compound; space group; system; theory; remark; result; experiment
zinc metastannate; #12; under uniaxial strain of -2% in the [010] direction; PBEsol; doubtful; hole mass (harmonic mean over directions) 2.857 m_e; -
ZnMgTe₂; #156; -0.8% equibiaxial strain in (0001); PBEsol; -; "lattice constant a 4.365 Å; lattice constant c 7.342 Å; density 4.727 g/cm³; mean distance to the nearest neighbour 2.665 Å; shortest distance from Te to its first shell of neighbours 2.632 Å; longest distance from Te to its first shell of neighbours 2.797 Å"; -
PZT 50/50; #123; -; PBEsol; -; lowest optical phonon at the zone centre (negative if imaginary) -208.7 cm⁻¹; -
Hg₃Cd₃BeS₇; #160; -; PBE; -; hole mass (harmonic mean over directions) 0.231 m_e; -
Al4PAs2Sb; Pmm2; -; PET-OMat-S (machine-learned potential); -; lowest optical phonon at the zone centre (negative if imaginary) 69.15 cm⁻¹; -
Re₄S₄SeTe₃; #6; -; r2SCAN+D3(BJ); -; "density 8.859 g/cm³; mean distance to the nearest neighbour 2.463 Å; lattice constant a 5.872 Å; lattice constant b 3.134 Å; lattice constant c 13.76 Å; β of the conventional cell 98.85 °"; -
HfNiSi; F-43m; -; PW91; -; hole mass (harmonic mean over directions) 0.687 m_e; -
ZrSi2N4; R3m; on the lattice of GeSi2N4; PBEsol; -; "mean distance to the nearest neighbour 1.801 Å; mean distance from the Zr site to its first shell of neighbours 1.995 Å"; -
In4NP2Sb; P-4m2; +4.5% shear strain between [001] and [100]; PBEsol; doubtful; density of states within about 0.2 eV of the Fermi level 0.090 states/eV per atom; -
NbWSe4; P-6m2; -; rev-vdW-DF2; -; "density 7.723 g/cm³; mean distance to the nearest neighbour 2.576 Å; lattice constant a 3.374 Å; lattice constant c 12.93 Å; mean distance from the Se site to its 3 nearest neighbours 2.576 Å"; -
Ba₃Ga₃Si₂NbO₁₄; #150; +5.4% shear deformation between [11̄00] and [0001]; HSE06@PBE; -; theoretical band gap 5.51 eV; -
cubic perovskite lead titanate; -; -; WC; -; hole mass (harmonic mean over directions) 0.401 m_e; -
CuIn; Pm-3m; -; PBE; -; formation energy 0.15 eV/atom; -
HfSSe; #156; +1.5% equibiaxial strain in (0001); r2SCAN+D3(BJ); -; electron effective mass 0.60 m_e; -
PbGe₂Se₃; #164; in the PbSn₂Se₃ lattice; HSE06; -; theoretical smallest direct gap 0.856 eV; -
NbLi₂SbO₆; #146; -; PBE; doubtful; hole mass (harmonic mean over directions) 2.542 m_e; -
GaInP₂; #115; -; PBE; -; theoretical band gap 0.80 eV; GaInP2 (phase not stated): band gap 1.8 eV
Zr₂LaRbO₆; #123; -; PBE; -; volume 14.5 Å³/atom; -
rutile-type calcium bromide; -; at 3 GPa; GLLB-SC; -; theoretical band gap 7.78 eV; -
Ga₂B₃N₃P₂; #8; at 5 GPa; HSE06@PBE; -; theoretical smallest direct gap 2.809 eV; -
In5AlN6; P3m1; -; PET-OMAD-S (machine-learned potential); -; formation energy -0.20 eV/atom; -
SiGe; #51; +3% equibiaxial strain in (010); MACE-MPA-0 (machine-learned potential); -; "energy relative to the unstrained cell 19.07 meV/atom; mean in-plane stress, positive in tension 4.475 GPa"; -
Nb₂CN; #166; -2.25% equibiaxial strain in (0001); SevenNet-l3i5 (machine-learned potential); -; "energy relative to the unstrained cell 13.19 meV/atom; mean in-plane stress, positive in tension -8.461 GPa"; -
MoSeTe; #186; -1% equibiaxial strain in (0001); B3PW91; -; theoretical smallest direct gap 2.269 eV; -